crystal  symmetry  theory  remark  mean electron effective mass [electron masses]
Ca1 Cu2 Ge1 Te4  I$\bar{4}$2m  r²SCAN  -  0.52
Bi1 Cs1 F6 Na2  R3  GGA-PBEsol  -  0.90
ordered Mg$_{0.4}$Zn$_{0.6}$Se  R3m  r2SCAN+D3(BJ)  -  0.16
Bi1 P4 S4 Sb3  P1  rVV10  doubtful  0.31
Al2 H6 Ra1  R3m  N12  -  0.62
ordered PbS$_{0.2}$Te$_{0.8}$  R3m  GGA-PBEsol  doubtful: the gap is so narrow that the bands may be inverted  0.35
As4 Be1 Cd1 Sn2  I$\bar{4}$  AK13  -  0.09
I2 S1 Sr2  P$\bar{3}$m1  rVV10  -  0.57
Ge1 Pt3 Si2 Ti3  Imm2  r²SCAN  doubtful  0.55
Al1 Ga2 N2 P1  Imm2  r2SCAN+D4  -  0.19
Pb2 S2 Se1 Sn2 Te1  Cm  r²SCAN  -  0.14
Ag2 Be1 S4 Sn1  I$\bar{4}$2m  r²SCAN  -  0.19
Bi1 Cu2 La1 O2 Se2  P4mm  rMS-RPBEl  doubtful: the gap is so narrow that the bands may be inverted  0.15
Sr2CuO2I  R-3m  DFT-LDA  -  0.88
Bi1 In1 Pt2 Ti2  I$\bar{4}$2d  r²SCAN  doubtful  0.70
S1 Se2 Te1 W2  Cm  r2SCAN+rVV10  -  0.59